DFT (r2SCAN) gives WCaON2 [P1, #1] (remark: signs depend on the cell's orientation) a d14 (SHG) of 12.4 pm/V, a d12 (SHG) of 9.03 pm/V, a d16 (SHG) of 7.58 pm/V and a d13 (SHG) of 7.49 pm/V. DFT (r2SCAN) predicts that Li3VO4·8H2O [P1, #1] (remark: signs depend on the cell's orientation) has a d23 (SHG) of 0.97 pm/V, a d22 (SHG) of -0.97 pm/V, a d11 (SHG) of 0.93 pm/V, a d12 (SHG) of -0.70 pm/V, a d13 (SHG) of -0.59 pm/V and a d31 (SHG) of 0.43 pm/V.